Simulation summary

HSE run on antiperovskite SnBa3O, P-for-O substitution (P_O), 1/8 substitution (remark: doubtful) finished: substitution energy = 4.46 eV
rev-vdW-DF2 run on BiY4As2Se (#10), Lu-for-Y substitution (Lu_Y) (next to 3 As, 2 Bi and 1 Se), 1/16 substitution (remark: doubtful: it includes the strain energy of another functional's geometry) finished: substitution energy = 0.39 eV
N12 run on Nb5HfC3N3 (#156), Zr-for-Hf substitution (Zr_Hf), 1/4 substitution (remark: doubtful: it includes the strain energy of another functional's geometry) finished: substitution energy = 0.29 eV
r²SCAN run on Ir3MoO8 (#148), F-for-O substitution (F_O) (next to 3 Ir), 1/16 substitution finished: substitution energy = 0.06 eV
PET-OMAD-S (machine-learned potential) run on PtTe (#166), Nb-for-Pt substitution (Nb_Pt), 1/14 substitution (remark: doubtful: it includes the strain energy of another functional's geometry) finished: substitution energy = 0.13 eV
r²SCAN+SOC run on Ga4HgSb4Se (#8), S-for-Sb substitution (S_Sb) (site 4 of 4), 1/12 substitution (remark: doubtful: it includes the strain energy of another functional's geometry) finished: substitution energy = 0.27 eV
GGA-PBEsol run on Zn2CdBeS4 (#160), N-for-S substitution (N_S) (next to 1 Be and 3 Zn), 1/16 substitution finished: substitution energy = 2.43 eV
PET-MAD-S 1.6 (machine-learned potential) run on palladium monotelluride (#166), Se-for-Te substitution (Se_Te), 1/14 substitution (remark: doubtful: it includes the strain energy of another functional's geometry) finished: substitution energy = 0.18 eV